Calculated properties

r2SCAN run on monoclinic HfO2 (space group P2_1/c), nickel interstitial, net spin 1 μB at charge -1 and 0 μB at charge -2 (remark: one charge is never the lowest (negative U); one vibration describes it poorly; such values missed their lab check) finished: Huang–Rhys S of the final charge state -1 after a vertical transition at the geometry of charge state -2 = 49, effective phonon frequency ħΩ for charge state -1 in the -1/-2 configuration coordinate diagram = 30 meV, effective phonon frequency ħΩ for charge state -2 in the -1/-2 configuration coordinate diagram = 23 meV